| Compound | Space group | System | Theory | Remark | Result |
|---|---|---|---|---|---|
| Rh5Cu3 | Cmmm | - | HSE12s | - | density of states N(E) averaged over approximately EF ± 0.2 eV 0.673 states/eV per atom; Hill-averaged shear modulus GH 85.86 GPa; isotropic Young's modulus in the Voigt–Reuss–Hill (VRH) scheme 226.7 GPa; νH 0.320; longitudinal sound speed in the polycrystalline material 5.374 km s⁻¹; isotropic aggregate VS 2.765 km s⁻¹ |
| Al4NP2Sb | Amm2 | sheared by +3% between the [010] and [001] axes | HSE | - | density of states N(E) averaged over approximately EF ± 0.2 eV 0.076 states/eV per atom |
| Fe2PtAgNi4 | P4/mmm | - | HISS | - | density of states N(E) averaged over approximately EF ± 0.2 eV 0.190 states/eV per atom; spin polarization around the Fermi energy -1.73 %; maximum local spin moment 3.682 μB |
| Sr2PtCd3Ga4 | P-4m2 | at the lattice parameters of Sr2PtZn3Ga4 | GGA-PBEsol | - | density of states N(E) averaged over approximately EF ± 0.2 eV 0.418 states/eV per atom |
| Rb2CoF4 | I4/mmm | +1% [110] uniaxial strain | r²SCAN | - | density of states N(E) averaged over approximately EF ± 0.2 eV 0.624 states/eV per atom; spin polarization around the Fermi energy -100 %; maximum local spin moment 2.749 μB; σ_uniaxial (tensile > 0) 0.694 GPa |
| PdPtNi6 | P-6m2 | spins ferromagnetic | WC | - | density of states N(E) averaged over approximately EF ± 0.2 eV 1.846 states/eV per atom; spin polarization around the Fermi energy -79.71 %; maximum local spin moment 0.727 μB |
| CoPdNi3 | Imm2 | -1.2% [001] uniaxial strain | GGA-PBEsol | - | density of states N(E) averaged over approximately EF ± 0.2 eV 1.337 states/eV per atom; spin polarization around the Fermi energy -76.39 %; maximum local spin moment 1.797 μB; strain-induced change in total energy 1.218 meV per atom; σ_uniaxial (tensile > 0) -2.954 GPa |
| CrB-type molybdenum monoboride | - | - | GGA-PBEsol | doubtful: the k-mesh, or the interpolation on it, may be too coarse | density of states N(E) averaged over approximately EF ± 0.2 eV 0.456 states/eV per atom; average band velocity magnitude at EF 5.698 10⁵ m/s |
| Au4AgAl | C2/m | at the lattice parameters of Au4AgSn | GGA-PBEsol | - | density of states N(E) averaged over approximately EF ± 0.2 eV 0.338 states/eV per atom |
| Fe3Co4Si | I4/mmm | - | DFT-LDA | - | density of states N(E) averaged over approximately EF ± 0.2 eV 0.882 states/eV per atom; spin polarization around the Fermi energy -53.03 %; maximum local spin moment 2.671 μB |
| Pt2NiAl3 | P-4m2 | at a pressure of 12 GPa | WC | - | density of states N(E) averaged over approximately EF ± 0.2 eV 0.475 states/eV per atom |
| rhombohedral perovskite LaCuO3 | - | +0.5% biaxial strain parallel to (0001) | r²SCAN | - | density of states N(E) averaged over approximately EF ± 0.2 eV 0.260 states/eV per atom; strain-induced change in total energy 0.419 meV per atom; ⟨σ∥⟩ (tension positive) 1.407 GPa |
| TaSn2S6 | R-3 | on the lattice of VSn2S6 | r2SCAN+D3(BJ) | - | density of states N(E) averaged over approximately EF ± 0.2 eV 0.208 states/eV per atom |
| Hf2ZrSe4Te2 | Cm | at the lattice parameters of Hf2TiSe4Te2 | MS-B86bl | - | density of states N(E) averaged over approximately EF ± 0.2 eV 0.173 states/eV per atom |
| Mg3Ni2PdGa3 | P-6 | -1% uniaxial strain along [11-20] | optPBE-vdW | doubtful: it relaxed to a cell whose proportions differ from the given one's by over 8% | density of states N(E) averaged over approximately EF ± 0.2 eV 0.441 states/eV per atom; strain-induced change in total energy 0.307 meV per atom; σ_uniaxial (tensile > 0) -0.561 GPa |
| Sn4C2TeSe | P-6m2 | - | DFT-LDA | - | density of states N(E) averaged over approximately EF ± 0.2 eV 0.404 states/eV per atom |